Computed values

WC-type NbN(11-20) slab (P-6m2, hexagonal), thickness t = 8.8 Å by PET-MAD-S 1.6 (machine-learned potential) => surface energy σ 3.31 J/m²
Fe2O3(0001) slab (R-3c, rhombohedral), thickness t = 4.4 Å by MACE-MPA-0 (machine-learned potential) => surface energy σ 0.91 J/m²; vs expt.: Fe2O3 (haematite, R-3c): mean surface energy = 1.357 J/m² (surface free energy in vacuo)
monoclinic Bi2O3(010) slab, thickness t = 8.1 Å by r2SCAN+rVV10 (remark: doubtful: it includes the strain energy of another functional's geometry) => surface energy σ 0.51 J/m²
TiSiC2(11-20) slab (R3m, rhombohedral), thickness t = 7.9 Å by GGA-PBE (remark: doubtful: it includes the strain energy of another functional's geometry) => surface energy σ 2.03 J/m²
SnSiO4 (Cmmm), (010) surface, 9.7 Å film by GGA-PBE (remark: doubtful: it includes the strain energy of another functional's geometry) => surface energy σ 1.14 J/m²
BaNCSCl(010) slab (P2_1/m, monoclinic), thickness t = 9.1 Å by r²SCAN (remark: doubtful: it includes the strain energy of another functional's geometry) => surface energy σ 0.31 J/m²
Zr4CAs4(100) slab (I4/mmm, tetragonal), thickness t = 7.0 Å by GGA-PBE (remark: doubtful: it includes the strain energy of another functional's geometry) => surface energy σ 0.62 J/m²
FeSnAs(100) slab (Pmn2_1, orthorhombic), thickness t = 6.0 Å by revPBE (remark: doubtful) => surface energy σ 0.98 J/m²